Simulation summary

With r²SCAN, we obtain for the germanium-vacancy pair (Ge_Al–V_N) in w-AlN (charge -2, atom: Ge with 3 N at 2.34 to 2.86 Å and 4 Al at 2.36 to 2.89 Å, part of the defect) a ground-state partial charge on germanium from Bader analysis of -1.48 e.
With r²SCAN on HSE06 geometries, we obtain for gallium-site antimony (Sb_Ga) in zinc blende GaP (F-43m) (charge -1, spin 1/2, about C3v symmetry, nucleus: Ga with 4 P at 2.35 to 2.37 Å, 3.29 Å from the atom with the most spin, mean of 3 alike) a N↑ − N↓ in the atom's Voronoi cell of 0.016 electrons.